Simulation summary

## Ti2CuAl3 (R-3m), +2.25% biaxial strain in the (11-20) plane
EAM (force field) results
remark: doubtful: it relaxed to a cell whose proportions differ from the given one's by over 8%
E_strained − E_unstrained: 4.320 meV per atom
average in-plane stress (tensile positive): 1.919 GPa

## TiNb2RuN4 (P-3m1)
GGA-PBEsol results
atomic volume: 10.1 Å^3/atom

## SrMn2Sn2 (I4/mmm)
HSE results
lowest Γ-point phonon frequency excluding acoustic modes (imaginary reported as negative): 33.84 1/cm

## Rb3CuI2 (Immm), +1% biaxial strain in the (001) plane
GGA-PBEsol results
atomic volume: 47.2 Å^3/atom

## AlSiCN (P3m1), +2.4% biaxial strain in the (0001) plane
GGA-PBEsol results
atomic volume: 10.8 Å^3/atom

## K2SrSnTe4 (I-42m), -1.5% uniaxial strain along [100]
GGA-PBEsol results
remark: doubtful
orientationally averaged electronic relative permittivity εr,∞: 7.504
directionally averaged long-wavelength refractive index: 2.739

## CuZnAs (P6_3mc)
HSE12s results
remark: doubtful
computed direct gap Eg,dir: 0.259 eV

## LaYCu2 (Fm-3m)
r²SCAN results
E_f: -0.15 eV/atom

## Ta3Ru2In3 (P-62m)
GGA-PBEsol results
remark: without LO-TO splitting
highest Γ-point phonon frequency: 188 1/cm

## CaTlO6Cl (P312)
RS-DDH+SOC results
computed direct gap Eg,dir: 3.366 eV

## In2S2Te (R3m)
vdW-DF2 results
density of states within about 0.2 eV of the Fermi energy: 0.315 states/eV per atom

## Sb2Se5 (diantimony pentaselenide) (Fdd2)
GW (G0W0 from PBEsol) results
computed direct gap Eg,dir: 2.138 eV